First-principles data

BaLaO6RuSr (R3), +3% uniaxial strain along [11-20], other dimensions held
functional: rev-vdW-DF2
remark: not the ground state
largest atomic spin magnetic moment: 1.951 μ_B

S2Se4SnZr2 (P3m1)
functional: rVV10
remark: without LO-TO splitting
maximum zone-center phonon frequency (no LO-TO splitting): 303 cm-1